DFT results

When α-LiIO3 is calculated with GGA-PBEsol (remark: without LO-TO splitting), the highest phonon wavenumber at q = 0 (without LO–TO splitting) is 777 1/cm. In the lab, LiIO3 (P63) shows a highest zone-centre phonon of 848 cm⁻¹ (single crystal, E1 polar mode, Raman).